Calculated properties

## MAX-phase Ta2GaC, substitutional Mo on the Ta site, 1 in 16
PBEsol+DMFT results
largest local d moment surviving at long times in the paramagnet: 0.072 μ_B
largest instantaneous d-electron local moment: 1.744 μ_B

## CoPt5 in Cmmm, orthorhombic
PBEsol+DMFT results
largest local d moment surviving at long times in the paramagnet: 1.794 μ_B
largest instantaneous d-electron local moment: 1.998 μ_B
effective mass enhancement: 2.849

## chromium diboride (CrB2) in P63/mmc, hexagonal
PBEsol+DMFT results
largest local d moment surviving at long times in the paramagnet: 0.163 μ_B
largest instantaneous d-electron local moment: 1.859 μ_B

## Ti4V3C3N4 in R3m, rhombohedral
PBEsol+DMFT results
largest local d moment surviving at long times in the paramagnet: 0.613 μ_B
largest instantaneous d-electron local moment: 1.854 μ_B